Computed values

Compound; Space group; Case; Theory; Result
Sr3V2Re2O12 (strontium vanadium rhenium oxide); P4mm; -; r2SCAN+U; cell volume per atom 12 Å³ per atom
Cu3N4H12Br4; I4/m; -; HSE06; magnetization M 0.0 μ_B/atom
NiGeF6; R-3; -; r2SCAN+U; formation energy per atom -2.6 eV/atom
RbICl4; I4/mcm; -; DD-r2SCANH with spin-orbit coupling; difference between the lowest direct and fundamental band gaps (E_dir − Eg) in DD-r2SCANH 0.00 eV
SrPtAl2As (strontium platinum aluminum arsenide); I4mm; -; r2SCAN; formation energy per atom -1.0 eV/atom
K4LiTlO4 (potassium lithium thallium oxide); I222; -; r2SCAN; "density 4.00 g/cm3; ΔE vs. competing phases 33 meV per atom; cohesion energy 3.17 eV/atom"
ScAsO3; R3c; -; r2SCAN+D4; "density 4.52 g/cm3; ΔE vs. competing phases 242 meV per atom"
CsTaS4 (cesium tantalum sulfide); Cmcm; -; r2SCAN+rVV10; theoretical minimum direct band gap 0.20 eV
BiSbTe2Se; R3m; -; HSE06; theoretical minimum direct band gap 0.58 eV
MnFeGaO4; Imma; transition: Curie; PBE+U linear response, mean field; mean-field TC from linear-response exchange parameters 764 K
GeSi2O6; P4/mmm; -; r2SCAN; cell volume per atom 25 Å³ per atom
CsLiTe2 (cesium lithium telluride); I4/mcm; -; r2SCAN; theoretical minimum direct band gap 1.51 eV